the orthorhombic lanthanum scandate (100) surface (film thickness 5.8 Å) was studied in B3LYP, where its ionization potential equals 6.4 eV. A sheet of SnGeSeO3 was studied in hybrid DFT (HSE06), where its ionization potential equals 7.5 eV. Within HSE06@PBE, the (001) surface of HfGeO4 (space group I41/a) (7.8 Å film) is found to have an ionization potential of 8.8 eV. Within DFT (r2SCAN), a sheet of ordered Cd0.5Zn0.5Cl2 is found to have an ionization potential of 8.3 eV. A sheet of Mg3BrCl5 was studied in r²SCAN+D3(BJ), where its ionization potential equals 8.3 eV. Within PBE+D3(BJ), a sheet of ordered In0.5Ga0.5S0.25Se0.75 (space group Cm) (1L) (remark: doubtful) is found to have an ionization potential of 6.2 eV. Within HSE06@PBE, the cubic aluminum arsenide (110) surface (film thickness 16.2 Å) is found to have an ionization potential of 5.7 eV. In experiments on AlAs (F-43m), the ionisation energy is 6 eV. A (110) film of indium phosphide (approx. thickness 8 Å, As instead of the outermost P) was studied in DFT-PBEsol, where its ionization potential equals 4.9 eV. Within PBE+D3(BJ), a sheet of monoclinic InSe (space group C2/m) (1 layer) is found to have an ionization potential of 5.4 eV. Within DFT (r2SCAN), the rh-indium oxide (0001) surface (film thickness 9.8 Å) is found to have an ionization potential of 6.7 eV. Experiment gives In2O3 (Ia-3) an ionisation energy of 8.15 eV. A sheet of ordered In0.5Ga0.5S (space group R3m) (1L) was studied in PBE0@PBE (remark: doubtful), where its ionization potential equals 7.1 eV. A sheet of ZrPtS2Se2 (space group Pm) (1L) was studied in DFT (r2SCAN) (remark: doubtful), where its ionization potential equals 5.6 eV. Within DFT (r2SCAN), the wurtzite cadmium oxide (10-10) surface (film thickness 12.4 Å) is found to have an ionization potential of 5.7 eV. A (001) film of zinc metastannate (approx. thickness 12 Å, S instead of the outermost O) was studied in DFT (r2SCAN), where its ionization potential equals 6.2 eV. The (11-20) surface of CdZnO2 (space group R3m) (5.1 Å film) was studied in DFT-PBE, where its ionization potential equals 5.7 eV. the ordered Ge0.75Si0.25 (100) surface (space group C2/m) (hydrogen-terminated film, 13.0 Å thick) was studied in vdW-DF, where its ionization potential equals 4.6 eV. A sheet of SnBiSbTe4 (space group R3m) (1L) was studied in hybrid DFT (HSE06) (remark: doubtful), where its ionization potential equals 5.2 eV. Within DFT (r2SCAN), the lithium indium diselenide (010) surface (space group Pna21) (film thickness 8.4 Å) is found to have an ionization potential of 6.3 eV. A sheet of Ge2Bi2Se5 (space group P-3m1) (2L) was studied in rev-vdW-DF2, where its ionization potential equals 5.5 eV. the ordered Ga0.75Al0.25N (010) surface (space group Cm) (film thickness 6.3 Å) was studied in DFT-PBE, where its ionization potential equals 5.8 eV. Within revTPSS, the (110) surface of MgSnP2 (space group I-42d) (4.2 Å film) is found to have an ionization potential of 5.7 eV. The (010) surface of Ga4PAsSb2 (space group Cm) (10.3 Å film) was studied in DFT-PBEsol, where its ionization potential equals 4.8 eV. A (110) film of InSb (about 9 Å thick) was studied in HSE06@PBE, where its ionization potential equals 4.8 eV. Within HSE06@PBE, the (010) surface of Li2TaNbO6 (space group Amm2) (13.1 Å film) is found to have an ionization potential of 8.9 eV. Within DFT-PBEsol, the (11-20) surface of O3-type NaCrS2 (space group R-3m) (8.8 Å film) is found to have an ionization potential of 4.0 eV. Within hybrid DFT (HSE06), the zirconium nitride fluoride (110) surface (space group F-43m) (film thickness 3.6 Å) is found to have an ionization potential of 6.4 eV. The (110) surface of KF (space group Fm-3m) (5.6 Å film) was studied in HSE06@PBE, where its ionization potential equals 7.3 eV. Experiment gives KF (Fm-3m) an ionisation energy of 10.44 eV (photoelectric threshold). Within HSE06@PBE, the (0001) surface of hexagonal Rb3Sb (space group P63/mmc) (11.1 Å film) is found to have an ionization potential of 2.4 eV. Experimentally, Rb3Sb (P63/mmc) has an ionisation energy of 2.2 eV (film, effective photoemission threshold of photocathode). Within PBE+D3(BJ), a sheet of CdI2-type magnesium iodide (2L) is found to have an ionization potential of 6.3 eV. Within DFT-PBE, the chalcopyrite copper indium telluride (110) surface (film thickness 8.9 Å) is found to have an ionization potential of 4.7 eV. A sheet of MoSSe (space group P-3m1) (2L) was studied in optB88-vdW, where its ionization potential equals 4.9 eV. Within HSE06@PBE, the K2PtCl6-type rubidium hexachlorotellurate (111) surface (film thickness 6.1 Å) is found to have an ionization potential of 6.6 eV.